Calculated properties

crystal  symmetry  system  functional  remark  ¹⁷⁷Hf principal hyperfine coupling constant (smallest in magnitude) [MHz]  hafnium-177 hyperfine interaction tensor eigenvalue with the middle absolute value [MHz]  ¹⁷⁷Hf HFC principal value A_ii (greatest in magnitude) [MHz]
monoclinic HfO2  P21/c  Na on Hf's site, charge -2, spin 1/2, about C1 symmetry, nucleus: Hf with 7 O at 1.94 to 2.28 Å, 2.1 Å from the atom with the most spin  hybrid DFT (HSE06)  this charge is never the stable one; the isotropic part lacks core polarization  -18.0  -21.4  -23.3